Calculations on Ag3Br2I (I4/mmm) with PBE+D3 (remark: doubtful: it includes the strain energy of another functional's geometry) yield a formation energy from the elements of -0.4 eV per atom. Calculations on CdFeCoO4 (Imma) with PBE+U yield a formation energy from the elements of -1.5 eV per atom. With DFT (PBE), we obtain for Mg3Mn20P6 (Fm-3m) a formation energy from the elements of -0.2 eV per atom. Calculations on HfWO5 (Amm2) with PW91 (remark: doubtful: it includes the strain energy of another functional's geometry) yield a formation energy from the elements of -2.8 eV per atom. With PET-OMAD-S (machine-learned potential), we obtain for IrRhAg6 (P-6m2) a formation energy from the elements of 0.3 eV per atom. With AM05, we obtain for Cd4MgTe5 (R3m) (remark: doubtful: it includes the strain energy of another functional's geometry) a formation energy from the elements of -0.5 eV per atom. Calculations on MnFe3Pd2Co2 (P4mm) with PET-OMat-S (machine-learned potential) yield a formation energy from the elements of 0.0 eV per atom. Calculations on Al2PAs (R3m) with PBE+D3 yield a formation energy from the elements of -0.6 eV per atom.